Sr₂MnSi₂O₇ (P4̄2₁m) was studied in HSE06, where its total magnetic moment per atom equals 0.00 μB per atom.
Ti2GeN (P63/mmc) was studied in r²SCAN, where its total magnetic moment per atom equals 0.00 μB per atom.
Within r²SCAN, BaHfN₂ (P4/nmm) is found to have a total magnetic moment per atom of 0.00 μB per atom.
RaPb7Zr4Ti4O24 (Fmm2) was studied in r2SCANh, where its total magnetic moment per atom equals 0.00 μB per atom.